{"formula": "monoclinic Al2O3", "sg": "C2/m", "case": "conduction-band electrons", "xc": "HSE06+SOC", "thermopower at 300 K for a doping level of 1e+18 cm⁻³ [μV/K]": -374, "thermopower at 300 K for a doping level of 1e+19 cm⁻³ [μV/K]": -186, "thermopower at 300 K for a doping level of 1e+20 cm⁻³ [μV/K]": -55}
{"formula": "monoclinic SSeSi", "sg": "P21/c", "case": "holes", "xc": "HSE06+SOC", "thermopower at 300 K for a doping level of 1e+18 cm⁻³ [μV/K]": 744, "thermopower at 300 K for a doping level of 1e+19 cm⁻³ [μV/K]": 546, "thermopower at 300 K for a doping level of 1e+20 cm⁻³ [μV/K]": 348, "thermopower at 300 K for a doping level of 1e+21 cm⁻³ [μV/K]": 155}